reaction Si3H8* → SiH3SiH2SiH2* + H* on Si-terminated PtSi(011) (axes b < a < c) precovered with 3.8 CH3 per nm², 1.58 nm² cell by harmonic transition-state theory on RPBE//rev-vdW-DF2 => log10 of the reverse rate constant in s⁻¹ at 300 °C, per site at unit coverages -4.2
SiO₂ (amorphous, surface OH: 4.1 nm⁻²), band of the twist of CH2 bonded to C and N (mixed with the umbrella of CH3 bonded to C; the higher in wavenumber of 2 such; one mode per cell) at the reacting site after the step O-H* + SiMe3(NEt2) → O-SiMe2(NEt2)* + CH4, 1.5 nm² cell by DFT (PBEsol) (remark: not checked against measurements; one small patch, and a learned potential made the glass; the product may have lower forms) => infrared band strength per cell for out-of-plane polarisation 3.3 km/mol